Simulation summary

HSE06 predicts that In2Ga3As4P in #119 has a calculated minimum vertical band gap of 0.982 eV and a direction-averaged hole mass m_h (harmonic mean) of 0.131 m₀.
r2SCAN0 predicts that Cd3Zn3SeTe5 in #156 (at 1.5 GPa) has a calculated minimum vertical band gap of 2.124 eV.
MS2 predicts that Ga5Al2PAs6 in #160 has a calculated minimum vertical band gap of 1.318 eV.
HSE06 gives ScGa2N3 in Immm (on the lattice of ScIn2N3) a calculated minimum vertical band gap of 1.314 eV.
HSE06 predicts that RbLi2BiBr3Cl3 in #1 (+1% biaxial strain in the (100) plane, other dimensions held) has a calculated minimum vertical band gap of 4.555 eV.
HSE06 gives MgCdSe2 in Cm (at 1 GPa) a calculated minimum vertical band gap of 2.494 eV.
DD-r2SCANH predicts that Be2Sn2P3As in #5 (+1.2% biaxial strain in the (001) plane) has a calculated minimum vertical band gap of 1.711 eV.
PBEsol gives TlAlPAs in #160 (on the lattice of InAlPAs) a calculated minimum vertical band gap of 0.188 eV.
HSE06 gives ZnS in #156 (+2% biaxial strain in the (10-10) plane) a calculated minimum vertical band gap of 3.066 eV, a strain-induced change in total energy of 6.599 meV/atom and an average in-plane stress (tensile positive) of 2.606 GPa. When unstrained ZnS (cubic, F-43m) is measured, the band gap is 3.68 eV (298 K).
r2SCAN predicts that Ca2MgAsClI2 in Pm has a calculated minimum vertical band gap of 1.590 eV.
r2SCAN0 predicts that CdMg4O5 in #119 has a calculated minimum vertical band gap of 4.430 eV.
M11-L predicts that Al2PSb in #160 has a calculated minimum vertical band gap of 1.257 eV.
r2SCAN-L predicts that GeSnS2 in Amm2 has a calculated minimum vertical band gap of 1.016 eV.
PBEsol gives MgZn2N2 in P-3m1 (+2% biaxial strain in the (0001) plane, other dimensions held) a calculated minimum vertical band gap of 0.215 eV.
PBEsol predicts that Al2B3N5 in #44 has a calculated minimum vertical band gap of 3.065 eV.
r2SCAN predicts that CuSbS in #62 (remark: doubtful: the gap is so narrow that the bands may be crossed or inverted) has a calculated minimum vertical band gap of 0.045 eV.